## Ta6VW (Cmmm)
r²SCAN results
occupation n_5d per Ta atom: 4.1
occupied Ta 5d band center relative to the Fermi level: -1.84 eV
occupation n_3d per V atom: 3.8
occupied V 3d band center relative to the Fermi level: -1.44 eV
occupation n_5d per W atom: 5.0
occupied W 5d band center relative to the Fermi level: -1.92 eV

## Tb5Ru19P12 (P-62m)
r²SCAN results
occupation n_5d per Tb atom: 2.2
occupied Tb 5d band center relative to the Fermi level: -2.86 eV
occupation n_4d per Ru atom: 7.4
occupied Ru 4d band center relative to the Fermi level: -2.64 eV
occupation n_3p per P atom: 3.3
occupied P 3p band center relative to the Fermi level: -5.09 eV

## HfO2 (Pbcn)
r²SCAN results
occupation n_5d per Hf atom: 1.6
hafnium 5d band centre (filled states only, valence band top at zero): -2.98 eV
occupation n_2p per O atom: 5.0
oxygen 2p band centre (filled states only, valence band top at zero): -1.95 eV

## AgTeSe2 (I4mm)
r²SCAN results
occupation n_4d per Ag atom: 9.8
occupied Ag 4d band center relative to the Fermi level: -4.05 eV
occupation n_5s per Te atom: 1.9
occupied Te 5s band center relative to the Fermi level: -11.94 eV
occupation n_5p per Te atom: 3.7
occupied Te 5p band center relative to the Fermi level: -4.04 eV